DFT results

We ran HSE06+D3 on LaFCl₂ [P6₃/mmc] (+1.6% biaxial strain in the (0001) plane) and found that its strain energy is 5.584 meV atom⁻¹ and its average in-plane normal stress (+ tensile, − compressive) is 2.334 GPa. When PF₃ [Ama2] (+0.75% biaxial strain in the (100) plane) is calculated with r2SCAN+D3(BJ), the strain energy is -0.332 meV atom⁻¹ and the average in-plane normal stress (+ tensile, − compressive) is 0.163 GPa.